Computed values

r2SCAN+rVV10 gives charge-compensated Gd-doped tetragonal HfO$_2$ (P42/nmc) with Gd on 6.25% of cation sites and vacancies on 1.56% of O sites (-2% biaxial strain relative to the polar phase's (001) plane, lowest-energy orientation for this phase, one Hf$_{30}$Gd$_2$O$_{63}$ SQS cell) an effective coordination number of Gd of 7.9.